Calculations on the pre-reaction adduct of Si(OCH3)3(CH2CH2CH3) with the NHSiH2NHSiH2 ring en route to Si(OCH3)2(CH2CH2CH3)(NHSiH2NHSiH2OCH3) in the gas phase (singlet; second reactant: a molecular model of a silazane ring of two Si; surface modeled: silicon nitride) with r²SCAN-D4//ωB97X-D3(BJ) (remark: not checked against measurements; a structure keeps a stray imaginary mode) yield an enthalpy change from the free reactants at 298 K of -29.5 kJ/mol.
Calculations on Se on O's site in monoclinic ZrO2 in P21/c (charge -1, spin 1/2, on the O site with 3 Zr at a mean 2.09 Å, about C1 symmetry, nucleus: Zr with 7 O at 2.06 to 2.31 Å, 5.59 Å from the atom with the most spin) with PBEsol on HSE06 geometries (remark: hardly checked against measurements for such a metal; much of the isotropic part may be the PAW potential's error; the isotropic part is numerically unsure by about 3 MHz; the orbital term is left out, and may be large; the isotropic part lacks core polarization) yield a ⁹¹Zr Fermi contact term A_iso of -5.89 MHz.
Calculations on Os on a lattice site in Au in Fm-3m, no. 225 with PBEsol on r²SCAN geometries yield an atomic magnetic moment of osmium of 0 Bohr magnetons.
Calculations on a Ge3≡Ge• dangling bond near the Al2O3/Ge(001) interface (0.7 Å into the Ge from interface 1, the upper (001) face of Ge against Al2O3, total charge 0, reaction: Ge-H → bare Ge + H on a nearby anion) with r²SCAN + transition-state theory with a kT/h prefactor (remark: one path at one site in one model; not checked against measurements) yield a base-10 logarithm of the reverse rate constant (s⁻¹) including zero-point energy at 125 °C of -0.8 and a base-10 logarithm of the reverse rate constant (s⁻¹) including zero-point energy at 400 °C of 5.1.
Calculations on Si vacancy in WSi2 in I4/mmm with r2SCAN (remark: this method missed its lab check on diffusion in compounds; may not be converged with the cell's size) yield an E_f,eff (300 °C, stoichiometric composition) of 2.01 eV.
With r2SCAN, we obtain for an O atom (bonded to 2 In and 2 Zn; 3.96 Å from the defect) at interstitial H (charge -1; as H on metal; nearest metals Zn at 1.8 Å, Zn at 1.8 Å, Zn at 2.5 Å, Zn at 2.7 Å and In at 3.0 Å) in amorphous 1:1:2 indium-gallium-zinc oxide (remark: such values missed their lab check; a learned potential made the glass; usually not the lowest form at this charge) a ¹⁷O quadrupole coupling C_Q (eQV_zz/h) of -2.12 MHz and an asymmetry ηQ of the quadrupole coupling tensor of 0.63.
With PBE0-D3(BJ)//ωB97X-D3(BJ), we obtain for the gas-phase dissociation MgCp(iPr) → MgCp + iPr (remark: not checked against measurements) a bond dissociation energy at 0 K of 2.02 eV.
With r²SCAN+rVV10//rev-vdW-DF2, we obtain for CH3C* on Ir(100) (1.19 nm² surface supercell) (remark: a forced packing, past saturation) an average formation energy per adsorbate with respect to CH4 and H2 gases, 10.9 adsorbates/nm² of 1.66 eV.